DFT results

1. substitutional Si on an In site with added H near the amorphous HfO2/amorphous In2O3 interface, 3.1 Å into the amorphous In2O3 from interface 1: DFT (r2SCAN) (remark: one site in one model; includes a wider rearrangement of the stack; its depth differs with its charge; not checked against measurements) binding energy (positive if bound) relative to interstitial H 4.9 Å into the amorphous In2O3 (Fermi level at the VBM of amorphous In2O3) -0.25 eV, binding energy (positive if bound) relative to interstitial H 4.9 Å into the amorphous In2O3 (Fermi level at mid-gap of amorphous In2O3) -0.35 eV